First-principles data

When CaCl2 (#61) is calculated with r2SCAN, the density is 2.45 g cm⁻³, the energy relative to the most stable decomposition products is 6 meV atom⁻¹ and the E_coh per atom is 4.29 eV per atom. In the lab, CaCl2 (Pnnm) shows a density of 2.22 g/cm³ (298 K) and a cohesive energy of 4.17 eV per atom (heats of formation).

When W5Si (#129) is calculated with r2SCAN, the density is 17.15 g cm⁻³, the energy relative to the most stable decomposition products is 2 meV atom⁻¹, the E_coh per atom is 7.49 eV per atom and the DOS(EF) is 0.33 per eV per atom.

When Cu2GeO5 (Pm) is calculated with r2SCAN, the density is 5.18 g cm⁻³, the energy relative to the most stable decomposition products is 35 meV atom⁻¹ and the E_coh per atom is 4.27 eV per atom.

We ran r2SCAN on Sc6Ni12Cu6Ga14Ge (Pm-3) and found that its density is 7.48 g cm⁻³, its energy relative to the most stable decomposition products is 16 meV atom⁻¹, its E_coh per atom is 4.27 eV per atom and its DOS(EF) is 0.48 per eV per atom.

When Ti2VGa (#123) is calculated with r2SCAN, the density is 5.76 g cm⁻³, the energy relative to the most stable decomposition products is 40 meV atom⁻¹, the E_coh per atom is 4.53 eV per atom and the DOS(EF) is 0.84 per eV per atom.

When Hg3Ti6N5 (P63/mmc) is calculated with r2SCAN, the density is 9.13 g cm⁻³, the energy relative to the most stable decomposition products is 53 meV atom⁻¹, the E_coh per atom is 5.22 eV per atom and the DOS(EF) is 0.47 per eV per atom.

When Fr2BiCu3F11 (#8) is calculated with r2SCAN+U, the density is 5.87 g cm⁻³ and the energy relative to the most stable decomposition products is 36 meV atom⁻¹.

We ran r2SCAN on ZrTi2Fe2Rh3Sn3 (Imm2) and found that its density is 8.70 g cm⁻³, its energy relative to the most stable decomposition products is 39 meV atom⁻¹, its E_coh per atom is 5.16 eV per atom and its DOS(EF) is 0.57 per eV per atom.

When Ir2AsO5 (#14) is calculated with r2SCAN+rVV10, the density is 10.74 g cm⁻³, the energy relative to the most stable decomposition products is 145 meV atom⁻¹, the E_coh per atom is 4.97 eV per atom and the DOS(EF) is 0.26 per eV per atom.

When Na2Mn9SiO12 (#156) is calculated with r2SCAN+U, the density is 3.98 g cm⁻³.

We ran r2SCAN on Bi2O3 (Ama2) (no spin) and found that its density is 7.71 g cm⁻³ and its E_coh per atom is 3.82 eV per atom. Experimentally, Bi2O3 (P21/c) has a cohesive energy of 1735.6 kJ/mol (298 K, enthalpy of atomisation at 298.15 K). Experimentally, Bi2O3 (α, P21/c) has a density of 9.2 g/cm³ (directly measured density).

We ran r2SCAN on Sr2Mg3S5 (R-3m) and found that its density is 3.18 g cm⁻³, its energy relative to the most stable decomposition products is 80 meV atom⁻¹ and its E_coh per atom is 4.26 eV per atom.

When Hf5Ti2B2 (#139) is calculated with r2SCAN, the density is 10.28 g cm⁻³, the energy relative to the most stable decomposition products is 238 meV atom⁻¹, the E_coh per atom is 6.11 eV per atom and the DOS(EF) is 1.16 per eV per atom.

When Zn3MnVN4 (#1) is calculated with r2SCAN, the density is 5.73 g cm⁻³, the energy relative to the most stable decomposition products is 62 meV atom⁻¹, the E_coh per atom is 3.96 eV per atom and the DOS(EF) is 0.12 per eV per atom.

We ran r2SCAN on ordered In2.5Al0.5O2 (#166) and found that its density is 6.70 g cm⁻³, its energy relative to the most stable decomposition products is 35 meV atom⁻¹, its E_coh per atom is 4.26 eV per atom and its DOS(EF) is 0.14 per eV per atom.

When BiNbSb2Te6 (P312) is calculated with r2SCAN+rVV10, the density is 6.83 g cm⁻³, the energy relative to the most stable decomposition products is 56 meV atom⁻¹, the E_coh per atom is 3.23 eV per atom and the DOS(EF) is 0.10 per eV per atom.